Calculated properties

Formula & Symmetry & Functional & Separation of the two highest valence bands in the VBM spin channel [eV] \\
\hline
lutetium magnesium chromium sulfide (Lu₃Mg₂CrS₈) & No. 166 & DFT-r2SCAN & 0.00 \\